Formula; Space group; Method; Electron MFP at 300 K from r²SCAN [nm]
BiPb3In; P21/m; phonons alone in r²SCAN, at 300 K; 2.2
fluorite-type CoSi2; Fm-3m; phonons alone in r²SCAN, at 300 K; 11.0
HfYN2; R-3m; phonons alone in r²SCAN, at 300 K; 9.9